When Ag₅Br₂Cl₄ (R3̄m) is calculated with rev-vdW-DF2, the average volume per atom is 24.8 Å^3/atom. We ran r2SCAN+D4 on ZrNb₂ (P4/nmm) and found that its average volume per atom is 19.6 Å^3/atom. We ran r²SCAN on NdZr₃F₁₅ (R3m) and found that its average volume per atom is 14.2 Å^3/atom. When BaIr₂Be₂ (I4/mmm) is calculated with GGA-PBEsol, the average volume per atom is 18.5 Å^3/atom. When Al2Si2O7 (C2/m) is calculated with HSE, the average volume per atom is 9.7 Å^3/atom. We ran r2SCAN+U on KYO₂ (R3̄m) and found that its average volume per atom is 16.0 Å^3/atom. When Nd₄O₅Se (P3̄m1) is calculated with r2SCAN+rVV10, the average volume per atom is 17.2 Å^3/atom. When BaGa₂SnO₆ (P6₃/m) is calculated with HSE, the average volume per atom is 14.8 Å^3/atom.